First-principles data

At the r2SCAN-D4/SMD//B3LYP-D4 level, the aqueous cleavage of the In-O bond of [In(OH)3-OSi(OH)3]⁻ (a cluster model of a silicate of In) by H2O2 (keeping its O-O bond) (3 added explicit waters, c(etchant) = 1 mol/L, via initial addition of the new group to the metal) (remark: this method missed its lab check; the change with temperature is unreliable; the metal has fewer neighbors than in many solids, so may react far more easily than its film; the metal may hold too few waters; ωB97M-V's barriers on metals are below measured ones; forms with a further bridge, which can be much lower, were left out) shows a per-bond log10 TST rate (rate in s⁻¹) for 1 M etchant at T = 80 °C of 6.8. At the LAK with a full core hole on r2SCAN geometries level, an O atom (of a hydroxyl; neighbours Ga at 1.93 Å (which has 5 O), In at 2.30 Å (6 O); H at 0.967 Å; 0.97 Å from the defect) at interstitial H (charge +1; as a hydroxyl; nearest metals Ga at 2.4 Å, In at 2.8 Å, Ga at 2.8 Å, Ga at 3.0 Å and In at 3.1 Å) in non-crystalline In–Ga–Zn oxide with [In]:[Ga]:[Zn] = 1:4:1 (1 eV broadening applied, energy calibrant: measured ZnO peak) (remark: such values missed their lab check; a learned potential made the glass) shows an O K-edge onset energy (σ = 0.25 Mb) of 533.41 eV, an O K-edge XAS intensity-weighted average energy (IWAE, 528–548 eV) of 539.11 eV, an O K-edge XAS peak position (1st of 3 peaks) of 535.1 eV, an energy of the 2nd of 3 maxima in the oxygen K-edge X-ray absorption spectrum of 538.7 eV and an O K-edge photoabsorption peak location (no. 3 of 3) of 546.2 eV. According to PBEsol on HSE06 geometries, Al-site Si adjacent to Al-site Ti in wurtzite AlN (charge -1, spin 3/2, about C1 symmetry, nucleus: Al with 4 N at 1.89 to 1.96 Å, 2.87 Å from the atom with the most spin) has a quadrupole coupling constant C_Q(²⁷Al) of -4.62 MHz and an integrated spin magnetization in the atom's Voronoi volume of 0.154 electrons. According to ωB97X-D3(BJ), the VCl4 + N2H4 → V(NH2NH)Cl3 + HCl protolysis transition state in the gas phase (reaction path with spin multiplicity 2) has an interatomic distance R(V-Cl) of the cleaving bond of 3.68 Å, a bond order (Mayer) of the V–Cl bond undergoing cleavage of 0.06, an interatomic distance R(H-N) of the cleaving bond of 1.15 Å, a bond order (Mayer) of the H–N bond undergoing cleavage of 0.61, a distance between the V and N atoms of the bond being made of 1.97 Å and a forming-bond V-N Mayer BO of 1.36.